ωB97M-V/SMD//B3LYP-D4 gives the B-O bond-breaking reaction of water with the borosilicate glass model B(OH)2-OSi(OH)3 in aqueous solution (no further explicit waters, etchant at 1 mol/L, direct path with no adduct) (remark: this method missed its lab check) a Gibbs energy barrier at 25 °C (largest rise from the reactants or any minimum reached first) of 140.3 kJ/mol and a log10 of the Eyring rate per bond in s⁻¹ (25 °C, in pure water) of -11.8.
PBE0-D3(BJ)/SMD//B3LYP-D4 gives the aqueous oxidation of the Si-Si bond of SiH(SiH3)2-SiH3 (a cluster model of silicon) by H2O2 (4 further explicit waters, etchant at 1 mol/L, an alternative to the lowest path found, one-step oxidation) (remark: this method missed its lab check) a Gibbs energy barrier at 25 °C (largest rise from the reactants or any minimum reached first) of 120.0 kJ/mol.
LC-ωPBE-D3(BJ)/SMD//B3LYP-D4 gives the wet-chemical oxidation by aqueous ClO⁻ of the Si-Si bond of Si(OH)F-Si on a Si(100)-like edge of a 10-atom Si cage cluster passivated with H (3 further explicit waters, etchant at 1 mol/L, an alternative to the lowest path found, one-step oxidation) (remark: this method missed its lab check; only the oxidant's O transfer was searched, and its Cl transfer may be much faster) a Gibbs energy barrier at 25 °C (largest rise from the reactants or any minimum reached first) of 44.6 kJ/mol.
ωB97M-V/SMD//B3LYP-D4 predicts that the aqueous cleavage of the Si-C bond of SiF3-CH=CH2 (a cluster model of a low-k film, as made or after a plasma) by acid hydrolysis with H3O⁺ (3 further explicit waters, etchant at 1 mol/L, associative path) (remark: this method missed its lab check; probably too high, as the hydronium must stay beside the bond) has a Gibbs energy barrier at 25 °C (largest rise from the reactants or any minimum reached first) of 148.4 kJ/mol, a log10 of the Eyring rate per bond in s⁻¹ (25 °C, 1 mol/L of etchant) of -13.2 and a log10 of the second-order Eyring rate constant per bond in L mol⁻¹ s⁻¹ (25 °C, dilute limit) of -13.2.
ωB97M-V/SMD//B3LYP-D4 gives the aqueous cleavage of the Si-H bond of Si-H at a corner of a ten-atom cage cut from silicon and capped with H, as on a (111) face (a cluster model of silicon) by OH⁻ with N(CH3)4⁺ (3 further explicit waters, etchant at 1 mol/L, its parts already together, associative path) (remark: this method missed its lab check) a Gibbs energy barrier at 25 °C (largest rise from the reactants or any minimum reached first) of 70.1 kJ/mol and a log10 of the Eyring rate per bond in s⁻¹ (25 °C, 1 mol/L of preassociated etchant) of 0.5.
PBE0-D3(BJ)/SMD//B3LYP-D4 gives water attack on cluster-modeled SiCN (Si(NH2)3-N(CH3)SiH3) with Si-N bond rupture in aqueous solution (3 further explicit waters, in pure water, an alternative to the lowest path found, associative path) (remark: this method missed its lab check; ωB97M-V's Si-N barriers are far below those from measured etch rates) a Gibbs energy barrier at 25 °C (largest rise from the reactants or any minimum reached first) of 90.4 kJ/mol.
ωB97M-V/C-PCM//B3LYP-D4 gives the aqueous cleavage of the Si-Si bond of Si(OH)3-SiH(SiH3)2 (a cluster model of silicon) by OH⁻ (3 further explicit waters, etchant at 1 mol/L, associative path) (remark: this method missed its lab check) a Gibbs energy barrier at 25 °C (largest rise from the reactants or any minimum reached first) of 49.4 kJ/mol and a log10 of the Eyring rate per bond in s⁻¹ (25 °C, 1 mol/L of etchant) of 4.1.
ωB97M-V/C-PCM//B3LYP-D4 predicts that the aqueous cleavage of the In-O bond of In(OH)2(H2O)-OSn(OH)3 (a cluster model of an oxide of In, Ga, Zn or Sn, such as IGZO or ITO) by HF2⁻ (3 further explicit waters, etchant at 1 mol/L, an alternative to the lowest path found, a path on which the metal first binds the new group) (remark: this method missed its lab check; the metal has fewer neighbors than in many solids, so may react far more easily than its film; the metal may hold too few waters; ωB97M-V's barriers on metals are below measured ones; forms with a further bridge, which can be much lower, were left out) has a Gibbs energy barrier at 25 °C (largest rise from the reactants or any minimum reached first) of 63.6 kJ/mol.
ωB97M-V/SMD//B3LYP-D4 gives aqueous-phase Si–N bond breaking by H3PO4 in silicon nitride modeled by the Si(NH2)3-NH2 cluster (4 further explicit waters, etchant at 1 mol/L, a second alternative to the lowest path found, associative path) (remark: this method missed its lab check; ωB97M-V's Si-N barriers are far below those from measured etch rates) a Gibbs energy barrier at 25 °C (largest rise from the reactants or any minimum reached first) of 49.6 kJ/mol.
PBE0-D3(BJ)/SMD//B3LYP-D4 gives aqueous H2O2/NH3 oxidation of the Si-H bond, with Si(SiH3)2F-H as a cluster model of silicon (3 further explicit waters, etchant at 1 mol/L, its parts already together, multistep oxidation) (remark: this method missed its lab check) a Gibbs energy barrier at 25 °C (largest rise from the reactants or any minimum reached first) of 51.2 kJ/mol and a log10 of the Eyring rate per bond in s⁻¹ (25 °C, 1 mol/L of preassociated etchant) of 3.8.
PBE0-D3(BJ)/SMD//B3LYP-D4 predicts that the aqueous cleavage of the Sc-O bond of Sc(OH)2(H2O)-OSc(OH)2(H2O) (a cluster model of Sc2O3) by H2O2 (keeping its O-O bond) (3 further explicit waters, etchant at 1 mol/L, an alternative to the lowest path found, a path on which the metal first binds the new group) (remark: this method missed its lab check; the metal has fewer neighbors than in many solids, so may react far more easily than its film; the metal may hold too few waters; ωB97M-V's barriers on metals are below measured ones; forms with a further bridge, which can be much lower, were left out) has a Gibbs energy barrier at 25 °C (largest rise from the reactants or any minimum reached first) of 52.2 kJ/mol.
DLPNO-CCSD(T)/CBS//B3LYP-D4 plus ωB97M-V/SMD solvation gives the aqueous cleavage of the In-P bond of In(OH)2(H2O)-PH2 (a cluster model of InP) by HF (1 further explicit water, etchant at 1 mol/L, a path on which the metal first binds the new group) (remark: this method missed its lab check; the metal has fewer neighbors than in many solids, so may react far more easily than its film; the metal may hold too few waters; ωB97M-V's barriers on metals are below measured ones) a Gibbs energy barrier at 25 °C (largest rise from the reactants or any minimum reached first, even off the path) of 97.4 kJ/mol and a log10 of the Eyring rate per bond in s⁻¹ (25 °C, 1 mol/L of etchant) of -4.3.
ωB97M-V/SMD//B3LYP-D4 predicts that the aqueous Si(OSiH3)3-OH + NH3 reaction (Si–O cleavage, SiO2 cluster model) (3 further explicit waters, etchant at 1 mol/L, associative path) (remark: this method missed its lab check) has a Gibbs energy barrier at 25 °C (largest rise from the reactants or any minimum reached first) of 134.6 kJ/mol, a log10 of the Eyring rate per bond in s⁻¹ (25 °C, 1 mol/L of etchant) of -10.8 and a log10 of the second-order Eyring rate constant per bond in L mol⁻¹ s⁻¹ (25 °C, dilute limit) of -10.8.
ωB97M-V/C-PCM//B3LYP-D4 gives HF + HCl attack on the B-O bond of the borosilicate glass cluster BF2-OSi(OH)3, aqueous phase (3 further explicit waters, etchant at 1 mol/L, its parts already together, an alternative to the lowest path found, associative path) (remark: this method missed its lab check; rough, as a constrained structure stands in for a saddle) a Gibbs energy barrier at 25 °C (largest rise from the reactants or any minimum reached first) of 63.1 kJ/mol.
r²SCAN-D4/SMD//B3LYP-D4 predicts that H2O2 + F⁻ (aq) oxidation of the Si–C bond of the SiC or SiCO cluster model Si(OH)F2–CH2SiH3 (3 further explicit waters, etchant at 1 mol/L, its parts already together, an alternative to the lowest path found, multistep oxidation) (remark: this method missed its lab check) has a Gibbs energy barrier at 25 °C (largest rise from the reactants or any minimum reached first) of 69.0 kJ/mol.
LC-ωPBE-D3(BJ)/SMD//B3LYP-D4 gives the aqueous reaction of HF2⁻ and NH4⁺ with Si(NH2)(OH)2-NHSiH3 (a model cluster for Si3N4) that breaks the Si–N bond (3 further explicit waters, etchant at 1 mol/L, its parts already together, an alternative to the lowest path found, associative path) (remark: this method missed its lab check; ωB97M-V's Si-N barriers are far below those from measured etch rates) a Gibbs energy barrier at 25 °C (largest rise from the reactants or any minimum reached first) of 53.1 kJ/mol.
LC-ωPBE-D3(BJ)/SMD//B3LYP-D4 predicts that the aqueous cleavage of the Sn-O bond of Sn(OH)3-OSn(OH)3 (a cluster model of SnO2) by H3PO4 (1 further explicit water, etchant at 1 mol/L, a path on which the metal first binds the new group) (remark: this method missed its lab check; rough, as its top isn't a saddle; the metal has fewer neighbors than in many solids, so may react far more easily than its film; the metal may hold too few waters; ωB97M-V's barriers on metals are below measured ones; forms with a further bridge, which can be much lower, were left out) has a Gibbs energy barrier at 25 °C (largest rise from the reactants or any minimum reached first, even off the path) of 44.8 kJ/mol and a log10 of the Eyring rate per bond in s⁻¹ (25 °C, 1 mol/L of etchant) of 4.9.
LC-ωPBE-D3(BJ)/SMD//B3LYP-D4 predicts that aqueous Ge–Ge hydrolysis of the germanium model cluster GeH2(GeH3)–GeH3 (2 further explicit waters, in pure water, direct path with no adduct) (remark: this method missed its lab check; ωB97M-V's barriers for Ge and SiGe are far above those from measured etch rates) has a Gibbs energy barrier at 25 °C (largest rise from the reactants or any minimum reached first) of 191.8 kJ/mol and a log10 of the Eyring rate per bond in s⁻¹ (25 °C, in pure water) of -20.8.
r²SCAN-D4/SMD//B3LYP-D4 predicts that the NH3-assisted hydrolysis of the Si–Si bond in the silicon cluster model Si(SiH3)3-SiH3 in aqueous solution (3 further explicit waters, etchant at 1 mol/L, an alternative to the lowest path found, associative path) (remark: this method missed its lab check) has a Gibbs energy barrier at 25 °C (largest rise from the reactants or any minimum reached first) of 110.7 kJ/mol.
ωB97M-V/SMD//B3LYP-D4 gives aqueous Si-N scission with the HF/H3O⁺ pair as the etchant (Si(OH)3-NHSi(CH3)3 cluster for SiCN) (3 further explicit waters, etchant at 1 mol/L, its parts already together, associative path) (remark: this method missed its lab check; ωB97M-V's Si-N barriers are far below those from measured etch rates) a Gibbs energy barrier at 25 °C (largest rise from the reactants or any minimum reached first) of 30.6 kJ/mol and a log10 of the Eyring rate per bond in s⁻¹ (25 °C, 1 mol/L of preassociated etchant) of 7.4.
ωB97M-V/SMD//B3LYP-D4 gives the cleavage by OH⁻ with N(CH3)4⁺ of the Si–O bond of Si(NH2)(OH)2–OSiH3, a silicon oxynitride cluster, in aqueous medium (3 further explicit waters, etchant at 1 mol/L, its parts already together, associative path) (remark: this method missed its lab check) a Gibbs energy barrier at 25 °C (largest rise from the reactants or any minimum reached first) of 50.6 kJ/mol and a log10 of the Eyring rate per bond in s⁻¹ (25 °C, 1 mol/L of preassociated etchant) of 3.9.
PBE0-D3(BJ)/SMD//B3LYP-D4 predicts that Si–O bond cleavage in the silicon oxynitride cluster model Si(NH2)3-OSiH3 by H2F3⁻ in aqueous solution (3 further explicit waters, etchant at 1 mol/L, associative path) (remark: this method missed its lab check; probably overstates the barrier, as another protonated group would leave first) has a Gibbs energy barrier at 25 °C (largest rise from the reactants or any minimum reached first, even off the path) of 83.8 kJ/mol and a log10 of the Eyring rate per bond in s⁻¹ (25 °C, 1 mol/L of etchant) of -1.9.
PBE0-D3(BJ)/SMD//B3LYP-D4 predicts that the cleavage of the Si–C bond in Si(OH)3-CH2Si(OH)3 (model cluster for SiC or SiCO) by aqueous HF2⁻ (3 further explicit waters, etchant at 1 mol/L, associative path) (remark: this method missed its lab check) has a Gibbs energy barrier at 25 °C (largest rise from the reactants or any minimum reached first) of 133.6 kJ/mol and a log10 of the Eyring rate per bond in s⁻¹ (25 °C, 1 mol/L of etchant) of -10.6.
ωB97M-V/SMD//B3LYP-D4 predicts that the aqueous MoO2(OH)-OMoO2OH + H3PO4 reaction (Mo–O cleavage, MoO3 cluster model) (1 further explicit water, etchant at 1 mol/L, a path on which the metal first binds the new group) (remark: this method missed its lab check; the metal has fewer neighbors than in many solids, so may react far more easily than its film; the metal may hold too few waters; ωB97M-V's barriers on metals are below measured ones; forms with a further bridge, which can be much lower, were left out) has a Gibbs energy barrier at 25 °C (largest rise from the reactants or any minimum reached first) of 40.4 kJ/mol and a log10 of the Eyring rate per bond in s⁻¹ (25 °C, 1 mol/L of etchant) of 5.7.